DFT results

formula	system	functional	remark	mean on-site electrostatic potential of layer 2 with respect to that of layer 1 (layers labeled from the bottom) [mV]	mean on-site electrostatic potential of layer 3 with respect to that of layer 2 (layers labeled from the bottom) [mV]	mean on-site electrostatic potential of layer 4 with respect to that of layer 3 (layers labeled from the bottom) [mV]	mean on-site electrostatic potential of layer 5 with respect to that of layer 4 (layers labeled from the bottom) [mV]
5-layer stack of BN in Ab Ca Ac Ca Ab stacking	stacking written from the bottom layer up, anion sites capitalized	rev-vdW-DF2 with spin-orbit coupling	not checked against measurements	-105.0	-0.6	0.6	105.0